Computed values

Within rev-vdW-DF2, Zn substituting for In in InLiO (space group P4/mmm) (under -1.5% of biaxial strain in the (001) plane (on the ordered crystal's own axes), 1 in 8) (remark: doubtful: it includes the strain energy of another functional's geometry) is found to have an energy of substitution of -0.27 eV.
Se_Cl (next to 1 Li) in InLiCs2Cl4 (space group P4mm, no. 99) (site fraction 1/16) was studied in SCAN (remark: doubtful: it includes the strain energy of another functional's geometry), where its energy of substitution equals 3.53 eV.
Mg_Zn (site 2 of 2) in Zn2Cd4SSe5 (space group P3m1, no. 156) (site fraction 1/6) was studied in MACE-MPA-0 (machine-learned potential), where its energy of substitution equals -1.15 eV.
Hg_Na in calcite-type NaNO3 (site fraction 1/8) was studied in r2SCAN (remark: doubtful), where its energy of substitution equals 4.64 eV.